formula & case & theory & remark & result \\
\hline
amorphous Ga-Zn oxide (Ga:Zn = 2:1) & O atom (bonded to 3 Ga; 2.93 Å from the defect) at an O vacancy (charge +2; the missing O was bonded to 3 Ga; nearest metals Ga at 1.9 Å, Ga at 1.9 Å, Ga at 2.1 Å, Ga at 3.2 Å and Zn at 3.5 Å) & LAK on r²SCAN geometries & such values missed their lab check; a learned potential made the glass; includes a lasting rearrangement of the glass & quadrupole coupling C_Q of ¹⁷O 5.64 MHz \\
non-crystalline In–Ga–Zn oxide with [In]:[Ga]:[Zn] = 10:1:1 & O atom (bonded to 3 In and 1 Zn; 2.95 Å from the defect) at an O vacancy with one H 3.3 Å away (charge -1; as H on metal; the missing O was bonded to 2 Ga and 1 Zn; the metals nearest to the vacant site are Ga at 1.6 Å, In at 2.0 Å, Ga at 2.2 Å, Zn at 3.3 Å and In at 3.7 Å) & LAK on r²SCAN geometries & such values missed their lab check; a learned potential made the glass; it may ionize in a larger cell; metals trap two of the electrons, and in HSE06 such forms are almost never as stable as charge +1; includes a lasting rearrangement of the glass & quadrupole coupling C_Q of ¹⁷O -1.30 MHz \\
non-crystalline In–Ga–Zn oxide with [In]:[Ga]:[Zn] = 3:1:1 & O atom (bonded to 3 In and 1 Ga; 3.96 Å from the defect) at an O vacancy holding one H (charge -1; as H on metal; the missing O was bonded to 2 In and 2 Zn; nearest metals Zn at 1.9 Å, In at 2.2 Å, In at 2.3 Å, Zn at 2.3 Å and Zn at 3.0 Å) & DFT (r2SCAN) & such values missed their lab check; a learned potential made the glass; it may ionize in a larger cell; metals trap two of the electrons, and in HSE06 such forms are almost never as stable as charge +1 & quadrupole coupling C_Q of ¹⁷O 3.28 MHz; field-gradient asymmetry η 0.03 \\
amorphous In-Ga-Zn oxide (In:Ga:Zn = 1:3:6) & O atom (bonded to 2 Ga and 1 Zn; 2.48 Å from the defect) at an O vacancy (charge 0; the missing O was bonded to 1 Ga and 3 Zn; nearest metals Ga at 1.4 Å, Zn at 1.7 Å, Zn at 1.8 Å, Zn at 2.5 Å and Zn at 3.5 Å) & LAK on r²SCAN geometries & such values missed their lab check; a learned potential made the glass & quadrupole coupling C_Q of ¹⁷O 4.67 MHz \\
non-crystalline In-Zn oxide of metal composition In:Zn = 2:1 & O atom (bonded to 2 In and 1 Zn at 1.88 to 2.07 Å), melt-quench model no. 4, without defects & HSE06 on r²SCAN geometries & such values missed their lab check; a learned potential made the glass & quadrupole coupling C_Q of ¹⁷O 5.45 MHz \\
non-crystalline In-Ga oxide of metal composition In:Ga = 2:1 & O atom (bonded to 2 In and 1 Ga; 2.81 Å from the defect) at an O vacancy holding two H (charge 0; as two H on metals; the missing O was bonded to 2 In and 2 Ga; nearest metals In at 1.9 Å, Ga at 2.1 Å, In at 2.1 Å, Ga at 2.9 Å and Ga at 3.4 Å) & LAK on r²SCAN geometries & such values missed their lab check; a learned potential made the glass; includes a lasting rearrangement of the glass & quadrupole coupling C_Q of ¹⁷O 4.44 MHz \\
non-crystalline Ga-Zn oxide of metal composition Ga:Zn = 5:1 & O atom (bonded to 2 Ga and 1 Zn at 1.83 to 1.97 Å) (the higher in coupling of 2 such), melt-quench model no. 7, without defects & DFT (r2SCAN) & such values missed their lab check; a learned potential made the glass & quadrupole coupling C_Q of ¹⁷O 5.45 MHz; field-gradient asymmetry η 0.41 \\
non-crystalline In-Zn oxide of metal composition In:Zn = 1:5 & O atom (bonded to 2 In and 2 Zn at 1.98 to 2.20 Å), melt-quench model no. 3, without defects & HSE06 on r²SCAN geometries & such values missed their lab check; a learned potential made the glass; the sign means little, as η is near 1 & quadrupole coupling C_Q of ¹⁷O -2.98 MHz \\
non-crystalline In-Ga oxide of metal composition In:Ga = 1:5 & O atom (bonded to 3 In and 1 Ga; to 2 In and 1 Ga without the defect; 3.22 Å from the defect) at an O vacancy (charge +2; the missing O was bonded to 1 In and 2 Ga; nearest metals In at 2.3 Å, Ga at 2.5 Å, Ga at 2.9 Å, Ga at 3.1 Å and Ga at 3.3 Å) & HSE06 on r²SCAN geometries & such values missed their lab check; a learned potential made the glass; includes a lasting rearrangement of the glass & quadrupole coupling C_Q of ¹⁷O -3.20 MHz \\
non-crystalline Ga-Zn oxide of metal composition Ga:Zn = 1:5 & O atom (bonded to 1 Ga and 3 Zn; 2.84 Å from the defect) at an O vacancy (charge 0; the missing O was bonded to 1 Ga and 2 Zn; nearest metals Ga at 1.5 Å, Zn at 1.5 Å, Zn at 1.8 Å, Ga at 3.1 Å and Zn at 3.2 Å) & DFT (r2SCAN) & such values missed their lab check; a learned potential made the glass & quadrupole coupling C_Q of ¹⁷O -3.33 MHz; field-gradient asymmetry η 0.12 \\
non-crystalline In-Zn oxide of metal composition In:Zn = 1:3 & O atom (bonded to 1 In and 2 Zn; to 1 In and 3 Zn without the defect; 2.00 Å from the defect) at interstitial H (charge +1; as a hydroxyl; nearest metals Zn at 2.3 Å, Zn at 2.4 Å, Zn at 2.5 Å, Zn at 2.8 Å and In at 3.3 Å) & HSE06 on r²SCAN geometries & such values missed their lab check; a learned potential made the glass; includes a lasting rearrangement of the glass & quadrupole coupling C_Q of ¹⁷O 3.99 MHz \\
non-crystalline In-Zn oxide of metal composition In:Zn = 1:2 & O atom (bonded to 1 In and 4 Zn; 2.67 Å from the defect) at an O vacancy holding one H (charge +1; as H on metal; the missing O was bonded to 3 Zn; nearest metals Zn at 1.7 Å, Zn at 1.8 Å, Zn at 2.7 Å, Zn at 2.9 Å and Zn at 3.2 Å) & LAK on r²SCAN geometries & such values missed their lab check; a learned potential made the glass & quadrupole coupling C_Q of ¹⁷O -1.55 MHz \\
non-crystalline In–Ga–Zn oxide with [In]:[Ga]:[Zn] = 1:2:1 & O atom (bonded to 1 In, 2 Ga and 1 Zn; 3.65 Å from the defect) at interstitial H (charge +1; as a hydroxyl; nearest metals Ga at 2.5 Å, Ga at 2.5 Å, Zn at 2.9 Å, In at 3.0 Å and In at 3.9 Å) & DFT (r2SCAN) & such values missed their lab check; a learned potential made the glass & quadrupole coupling C_Q of ¹⁷O -3.00 MHz; field-gradient asymmetry η 0.40 \\
amorphous In-Ga oxide (In:Ga = 1:2) & O atom (bonded to 2 In and 1 Ga; 3.85 Å from the defect) at an O vacancy (charge 0; the missing O was bonded to 3 Ga; nearest metals Ga at 1.5 Å, Ga at 1.5 Å, Ga at 2.4 Å, Ga at 3.0 Å and Ga at 3.0 Å) & HSE06 on r²SCAN geometries & such values missed their lab check; a learned potential made the glass & quadrupole coupling C_Q of ¹⁷O 3.19 MHz \\
non-crystalline In-Zn oxide of metal composition In:Zn = 5:1 & O atom (of a hydroxyl; neighbours Zn at 2.09 Å (which has 4 O), In at 2.19 Å (5 O), In at 2.28 Å (5 O); H at 1.016 Å; 1.02 Å from the defect) at interstitial H (charge -1; as a hydroxyl; nearest metals Zn at 2.5 Å, In at 2.7 Å, In at 2.9 Å, In at 2.9 Å and In at 3.1 Å) & HSE06 on r²SCAN geometries & such values missed their lab check; a learned potential made the glass; it may ionize in a larger cell; metals trap two of the electrons, and in HSE06 such forms are almost never as stable as charge +1; includes a lasting rearrangement of the glass & quadrupole coupling C_Q of ¹⁷O -4.07 MHz; field-gradient asymmetry η 0.37 \\
non-crystalline In–Ga–Zn oxide with [In]:[Ga]:[Zn] = 1:1:2 & O atom (neighbours Zn at 1.92 Å (which has 4 O), In at 2.16 Å (5 O), Zn at 2.29 Å (5 O), In at 2.30 Å (6 O); 3.09 Å from the defect) at an O vacancy holding one H (charge +1; as H on metal; the missing O was bonded to 1 In, 1 Ga and 2 Zn; nearest metals Ga at 1.8 Å, Zn at 2.2 Å, In at 2.5 Å, Zn at 2.9 Å and Ga at 3.2 Å) & HSE06 on r²SCAN geometries & such values missed their lab check; a learned potential made the glass & quadrupole coupling C_Q of ¹⁷O -2.47 MHz; field-gradient asymmetry η 0.69 \\
non-crystalline In–Ga–Zn oxide with [In]:[Ga]:[Zn] = 5:1:6 & O atom (bonded to 2 In and 2 Zn at 1.95 to 2.16 Å), melt-quench model no. 6, without defects & DFT (r2SCAN) & such values missed their lab check; a learned potential made the glass & quadrupole coupling C_Q of ¹⁷O 1.84 MHz; field-gradient asymmetry η 0.51 \\
amorphous InGaZnO4 of low density (5.24 g/cm³) & O atom (bonded to 1 In and 2 Zn; to 1 In, 1 Ga and 2 Zn without the defect; 3.05 Å from the defect) at interstitial H (charge -1; as a hydroxyl; nearest metals Zn at 2.5 Å, Zn at 2.6 Å, In at 2.8 Å, Ga at 2.9 Å and Zn at 3.1 Å) & HSE06 on r²SCAN geometries & such values missed their lab check; a learned potential made the glass; the structure isn't a minimum in HSE06; metals trap two of the electrons, and in HSE06 such forms are almost never as stable as charge +1 & quadrupole coupling C_Q of ¹⁷O 4.86 MHz \\
non-crystalline In-Ga oxide of metal composition In:Ga = 1:1 & O atom (bonded to 1 In and 2 Ga; 3.46 Å from the defect) at an O vacancy with one H 3.2 Å away (charge -1; as H on metal; the missing O was bonded to 3 In and 1 Ga; the metals nearest to the vacant site are Ga at 1.7 Å, In at 1.8 Å, In at 2.5 Å, Ga at 3.6 Å and Ga at 3.7 Å) & DFT (r2SCAN) & such values missed their lab check; a learned potential made the glass; metals trap two of the electrons, and in HSE06 such forms are almost never as stable as charge +1 & quadrupole coupling C_Q of ¹⁷O 4.70 MHz; field-gradient asymmetry η 0.15 \\
non-crystalline In–Ga–Zn oxide with [In]:[Ga]:[Zn] = 2:3:1 & O atom (bonded to 2 In and 1 Ga; 3.09 Å from the defect) at an O vacancy with one H 2.9 Å away (charge -1; as H on metal; the missing O was bonded to 2 In and 2 Ga; the metals nearest to the vacant site are Zn at 0.9 Å, In at 2.2 Å, In at 2.4 Å, Ga at 2.6 Å and Zn at 3.4 Å) & HSE06 on r²SCAN geometries & such values missed their lab check; a learned potential made the glass; metals trap two of the electrons, and in HSE06 such forms are almost never as stable as charge +1 & quadrupole coupling C_Q of ¹⁷O 5.23 MHz \\
amorphous Ga2O3 & O atom (bonded to 3 Ga; 2.83 Å from the defect) at an O vacancy holding one H (charge +1; as H on metal; the missing O was bonded to 3 Ga; nearest metals Ga at 1.9 Å, Ga at 1.9 Å, Ga at 2.2 Å, Ga at 3.2 Å and Ga at 3.4 Å) & LAK on r²SCAN geometries & such values missed their lab check; a learned potential made the glass & quadrupole coupling C_Q of ¹⁷O 5.01 MHz \\
amorphous In-Ga-Zn oxide (In:Ga:Zn = 1:4:1) & O atom (bonded to 2 In, 1 Ga and 1 Zn; 2.81 Å from the defect) at interstitial H (charge +1; as a hydroxyl; nearest metals Ga at 2.4 Å, Zn at 2.5 Å, In at 2.6 Å, In at 2.8 Å and Zn at 3.4 Å) & HSE06 on r²SCAN geometries & such values missed their lab check; a learned potential made the glass & quadrupole coupling C_Q of ¹⁷O 3.90 MHz \\
amorphous Ga-Zn oxide (Ga:Zn = 1:1) & O atom (bonded to 2 Ga and 2 Zn at 1.87 to 2.10 Å), defect-free, quenched sample 8 & DFT (r2SCAN) & such values missed their lab check; a learned potential made the glass & quadrupole coupling C_Q of ¹⁷O -1.96 MHz; field-gradient asymmetry η 0.81 \\
non-crystalline In–Ga–Zn oxide with [In]:[Ga]:[Zn] = 3:2:1 & O atom (bonded to 2 In, 1 Ga and 1 Zn; 3.97 Å from the defect) at interstitial H (charge -1; as a hydroxyl; nearest metals Ga at 2.4 Å, In at 2.5 Å, In at 2.8 Å, In at 3.0 Å and In at 3.6 Å) & DFT (r2SCAN) & such values missed their lab check; a learned potential made the glass; it may ionize in a larger cell; metals trap two of the electrons, and in HSE06 such forms are almost never as stable as charge +1 & quadrupole coupling C_Q of ¹⁷O -3.31 MHz; field-gradient asymmetry η 0.47 \\